Calculated properties

Calculations on the reaction [C2H3O2]* + HfCp2Me2 → Me* + [C2H3O2]Hf(C5H5)2Me* (HfCp2Me2 = bis(cyclopentadienyl)dimethylhafnium) at a full inhibitor layer of acetic acid (bound by AcOH → C2H3O2* + ½ H2; 6.7 per nm²) on clean Cu(111) surface (1.48 nm² cell, gas at 10 Pa) with transition-state theory on rev-vdW-DF2//r²SCAN+rVV10 (remark: not checked against measurements; with estimated vibrations) yield an Arrhenius activation energy of the reaction from the adsorbed state at 250 °C of 1.95 eV, a log10 of the forward rate constant from the adsorbed state (s⁻¹) at 250 °C of -6.8 and a log10 of the reaction probability per impingement at T = 250 °C of -22.0.

With transition-state theory on r²SCAN+rVV10, we obtain for the reaction [C4H4N]* + Mo(CO)6 → [C4H4N]Mo(CO)5* + CO at a full inhibitor layer of pyrrole (bound by pyrrole → C4H4N* + ½ H2; 3.9 per nm²) on clean (100) surface of TiN (1.78 nm² cell, gas at 10 Pa) (remark: not checked against measurements; an unconfirmed saddle; with estimated vibrations) an Arrhenius activation energy of the reaction from the adsorbed state at 250 °C of 1.32 eV, a log10(ν / s⁻¹) of the reaction out of the adsorbed state at 250 °C of 13.1, a log10 of the forward rate constant from the adsorbed state (s⁻¹) at 250 °C of 0.4 and a log10 of the reaction probability per impingement at T = 250 °C of -12.0.

With transition-state theory on ωB97M-V//r²SCAN+rVV10, we obtain for the reaction O-H* + HfCl4 → O-HfCl3* + HCl on monoclinic HfO₂(001) (aminated, bridging NH₂: 3.8 nm⁻², bridging OH: 3.8 nm⁻²) (1.06 nm² cell, gas at 10 Pa) (remark: r2SCAN+rVV10 missed its lab check on sticking probabilities; the slab has a lower form) an Arrhenius activation energy of the reaction from the adsorbed state at 250 °C of 1.11 eV, a log10 of the forward rate constant from the adsorbed state (s⁻¹) at 250 °C of 2.0, a log10(k_rev/s⁻¹) at 250 °C of 2.2 and a log10 of the reaction probability per impingement at T = 250 °C of 0.0.

With transition-state theory on optB88-vdW//r²SCAN+rVV10, we obtain for the reaction O-H* + SiH2I2 → O-SiH2I* + HI at a full inhibitor layer of (dimethylamino)trimethylsilane (bound by SiMe3(NMe2) + H* → SiC3H9* + C2H7N; 2.8 per nm²) on amorphous SiO2 with 4.1 OH per nm² (1.45 nm² cell, gas at 10 Pa) (remark: not checked against measurements; one patch of a glass that a learned potential made; the slab has a lower form; with estimated vibrations) an Arrhenius activation energy of the reaction from the adsorbed state at 400 °C of 1.54 eV, a log10 of the forward rate constant from the adsorbed state (s⁻¹) at 400 °C of 0.5, a log10(k_rev/s⁻¹) at 400 °C of -0.3 and a log10 of the reaction probability per impingement at T = 400 °C of -13.2.

With transition-state theory on r²SCAN+rVV10, we obtain for the reaction Hf(NMe2)4 → C8H23HfN4* + H* (by C-H scission; Hf(NMe2)4 = tetrakis(dimethylamido)hafnium) at a full inhibitor layer of CF3C2H4SH (bound by CF3C2H4SH → C3H4SF3* + ½ H2; 6.1 per nm²) on clean W(110) surface (1.48 nm² cell, gas at 10 Pa) (remark: not checked against measurements; from a constrained structure, not a true saddle; with estimated vibrations) an Arrhenius activation energy of the reaction from the adsorbed state at 250 °C of 7.63 eV, a log10(ν / s⁻¹) of the reaction out of the adsorbed state at 250 °C of 8.5, a log10 of the forward rate constant from the adsorbed state (s⁻¹) at 250 °C of -65.0 and a log10 of the reaction probability per impingement at T = 250 °C of -79.3.

With transition-state theory on rev-vdW-DF2//r²SCAN+rVV10, we obtain for the reaction Ru(acac)2(CO)2 → Ru(acac)2(CO)* + CO* (Ru(acac)2(CO)2 = bis(acetylacetonato)dicarbonylruthenium) at a full inhibitor layer of acetic acid (bound by AcOH → C2H3O2* + ½ H2; 7.6 per nm²), less one molecule per cell, on clean Ru(0001) surface (1.57 nm² cell, gas at 10 Pa) (remark: not checked against measurements; a higher saddle may lie on the way; from a constrained structure, not a true saddle; the inhibitors move aside, over an unknown barrier; the top may be a constrained point on the way into the layer; with estimated vibrations) an Arrhenius activation energy of the reaction from the adsorbed state at 250 °C of 2.31 eV, a log10 of the forward rate constant from the adsorbed state (s⁻¹) at 250 °C of -10.9, a log10(k_rev/s⁻¹) at 250 °C of 7.0 and a log10 of the gross forward rate per site in s⁻¹ at 250 °C, not corrected for the reverse reaction of -19.3.